Simulation summary

r2SCAN predicts that YMgPt2 [#123] has an Im ε_inter at ħω = 0.5 eV of 44, an Im ε_inter at ħω = 0.75 eV of 37, an Im ε_inter at ħω = 1 eV of 24, an Im ε_inter at ħω = 1.25 eV of 18, an Im ε_inter at ħω = 1.5 eV of 19 and an Im ε_inter at ħω = 2 eV of 15. r²SCAN+U gives Sr3Mn2RuO9 [#164] an Im ε_inter at ħω = 0.5 eV of 15, an Im ε_inter at ħω = 0.75 eV of 8.0, an Im ε_inter at ħω = 1 eV of 3.1, an Im ε_inter at ħω = 1.25 eV of 1.1, an Im ε_inter at ħω = 1.5 eV of 1.5 and an Im ε_inter at ħω = 2 eV of 3.6. r2SCAN predicts that Pd8SnAs2 [#12] has an Im ε_inter at ħω = 0.5 eV of 66, an Im ε_inter at ħω = 0.75 eV of 36, an Im ε_inter at ħω = 1 eV of 32, an Im ε_inter at ħω = 1.25 eV of 26, an Im ε_inter at ħω = 1.5 eV of 21 and an Im ε_inter at ħω = 2 eV of 17. r2SCAN gives Hf2Co3Ru [#166] an Im ε_inter at ħω = 3 eV of 17 and an Im ε_inter at ħω = 5 eV of 8.4. r2SCAN gives CoPdPt2 [#166] an Im ε_inter at ħω = 0.5 eV of 80, an Im ε_inter at ħω = 0.75 eV of 72, an Im ε_inter at ħω = 1 eV of 52, an Im ε_inter at ħω = 1.25 eV of 40, an Im ε_inter at ħω = 1.5 eV of 31 and an Im ε_inter at ħω = 2 eV of 19. r2SCAN predicts that Y3Ni2Sn3 [#63] has an Im ε_inter at ħω = 3 eV of 13 and an Im ε_inter at ħω = 5 eV of 9.1. r2SCAN gives Cu8Au2Ge [#12] an Im ε_inter at ħω = 0.5 eV of 129, an Im ε_inter at ħω = 0.75 eV of 52, an Im ε_inter at ħω = 1 eV of 35, an Im ε_inter at ħω = 1.25 eV of 26, an Im ε_inter at ħω = 1.5 eV of 19 and an Im ε_inter at ħω = 2 eV of 14. r2SCAN gives Hf2ZrTaN [P4/mmm] an Im ε_inter at ħω = 3 eV of 14 and an Im ε_inter at ħω = 5 eV of 7.0. r2SCAN predicts that Sc3TiTa3N8 [R-3m] has an Im ε_inter at ħω = 0.5 eV of 32, an Im ε_inter at ħω = 0.75 eV of 18, an Im ε_inter at ħω = 1 eV of 8.1, an Im ε_inter at ħω = 1.25 eV of 7.5, an Im ε_inter at ħω = 1.5 eV of 9.9 and an Im ε_inter at ħω = 2 eV of 4.0. r2SCAN gives TiNb3Ir4 [#123] an Im ε_inter at ħω = 3 eV of 26 and an Im ε_inter at ħω = 5 eV of 14. r2SCAN gives RuInSn [#129] an Im ε_inter at ħω = 3 eV of 16 and an Im ε_inter at ħω = 5 eV of 14. r2SCAN predicts that V3Sn [#223] has an Im ε_inter at ħω = 0.5 eV of 50, an Im ε_inter at ħω = 0.75 eV of 48, an Im ε_inter at ħω = 1 eV of 37, an Im ε_inter at ħω = 1.25 eV of 33, an Im ε_inter at ħω = 1.5 eV of 29 and an Im ε_inter at ħω = 2 eV of 26. r2SCAN predicts that MgHf [R-3m] has an Im ε_inter at ħω = 0.5 eV of 65, an Im ε_inter at ħω = 0.75 eV of 35, an Im ε_inter at ħω = 1 eV of 26, an Im ε_inter at ħω = 1.25 eV of 38, an Im ε_inter at ħω = 1.5 eV of 32 and an Im ε_inter at ħω = 2 eV of 25. r2SCAN gives Y3MgCu2AgIn2 [Amm2] an Im ε_inter at ħω = 0.5 eV of 56, an Im ε_inter at ħω = 0.75 eV of 36, an Im ε_inter at ħω = 1 eV of 30, an Im ε_inter at ħω = 1.25 eV of 24, an Im ε_inter at ħω = 1.5 eV of 20 and an Im ε_inter at ħω = 2 eV of 21. r²SCAN+rVV10 gives HfSiTe [#129] an Im ε_inter at ħω = 0.5 eV of 36, an Im ε_inter at ħω = 0.75 eV of 11, an Im ε_inter at ħω = 1 eV of 6.0, an Im ε_inter at ħω = 1.25 eV of 6.6, an Im ε_inter at ħω = 1.5 eV of 7.4 and an Im ε_inter at ħω = 2 eV of 9.3. r²SCAN+rVV10 predicts that Ti3SbS8 [R-3m] has an Im ε_inter at ħω = 3 eV of 3.9 and an Im ε_inter at ħω = 5 eV of 7.7.